Computed values

Dy1 Ni2 P2 (#139), (103) facet
functional: PET-MAD
MLIP molecular adsorption energy of CH4 (MLIP-relaxed structures): -0.28 eV

Zr2Zn3Al (R-3m), (0001) surface
functional: PET-MAD
MLIP molecular adsorption energy of CH4 (MLIP-relaxed structures): -0.54 eV

Cu3Au-type MnPt3, (111) facet
functional: PET-MAD
MLIP molecular adsorption energy of CH4 (MLIP-relaxed structures): -0.24 eV

dinickel orthosilicate olivine, (100) facet
functional: PET-MAD
MLIP molecular adsorption energy of CH4 (MLIP-relaxed structures): -0.27 eV